formula	symmetry	theory	computed minimum direct band gap [eV]
RbAuF2	Pa-3	r2SCAN	3.85